DFT results

* ZrNb3C4 (P-3m1, no. 164): linear response in PBEsol electron-phonon coupling constant λ 0.86
* CdIn3Sb4 (P-43m): DFT-PBEsol volume per atom 34.1 Å³ per atom
* SrInAsO (P6_3mc, no. 186): DFT-r2SCAN net magnetic moment μ 0.00 μ_B/atom
* RbPb2IO6 (R3, no. 146): DFT-HSE06 calculated energy band gap 2.79 eV
* CuSbSe2 (F-43m, no. 216): DFT-r2SCAN calculated energy band gap 0.44 eV [observed: CuSbSe2 (Pnma): band gap = 1.09 eV]
* CsIn4Bi3 (P4/mmm, no. 123): r2SCAN+rVV10 volume per atom 34.9 Å³ per atom
* Sb3AsO6 (P-1, no. 2), start: r²SCAN: G₀W₀@r2SCAN minimum direct G0W0 band gap (r2SCAN starting point) 4.03 eV, energy of the minimum direct gap above Eg in r²SCAN-based G₀W₀ 0.00 eV
* BiSbSe2S (Pnma, no. 62): r2SCAN, of the electrons alone, at long wavelengths Δn 0.749, refraction index 3.643
* PrCdCo2O6 (R32, no. 155): DFT-r2SCAN volume per atom 10.7 Å³ per atom
* SrCuP (P6_3/mmc, no. 194): r2SCAN+rVV10 volume per atom 20.4 Å³ per atom
* KCuSe (P63/mmc): DFT-HSE06 net magnetic moment μ 0.00 μ_B/atom
* ZnIBr (I212121): r2SCAN+rVV10 volume per atom 32.8 Å³ per atom
* MgB8O6 (P-3, no. 147): DFT-r2SCAN net magnetic moment μ 0.00 μ_B/atom
* ScTi2Pt (P4_2/mmc, no. 131): DFT-r2SCAN (remark: the magnetic order is undecided) net magnetic moment μ 0.31 μ_B/atom
* Na11Li2Bi (P4/mmm, no. 123): r2SCAN, for the best-conducting or the mean polarisation lowest plasmon resonance energy (max-conductivity or avg. polarization) 7.16 eV
* VMnCo3Sn (P3m1): DFT-r2SCAN net magnetic moment μ 1.17 μ_B/atom
* BaInSnP2 (P-3m1): DFT-r2SCAN volume per atom 28.0 Å³ per atom
* AgZnVO4 (I-4, no. 82): DFT-HSE06 calculated smallest valence-to-conduction band separation at the same k-point 3.86 eV
* YZnGe (P6_3/mmc, no. 194): DFT-r2SCAN enthalpy of formation -0.78 eV/atom
* LiNiGe (P4/nmm, no. 129), wavelength: 633, thickness: 10: DFT-r2SCAN C*ab 18, planar-surface αs 42 %, daylight transmission through a film of thickness 10 nm 38 %, energy width of the hyperbolic regime 0.31 eV
* LiNbTe2 (P6_3/mmc, no. 194): DFT-r2SCAN mass density 6.42 g cm⁻³, formation energy with respect to competing phases 21 meV/atom, E_coh 3.91 eV/atom
* NaSrYWO6 (F-43m): DFT-HSE06 calculated smallest valence-to-conduction band separation at the same k-point 3.98 eV
* KBaNbO4 (Cm, no. 8): at 0 K, r2SCAN max. clamped EO coefficient rij 34.99 pm/V, clamped n³r along the optimal direction 297.5 pm/V, maximum clamped EO figure of merit n³r/εr (εr in the field direction) 7.71 pm/V
* LuGeF7 (P2_1/c, no. 14): DFT-r2SCAN volume per atom 12.7 Å³ per atom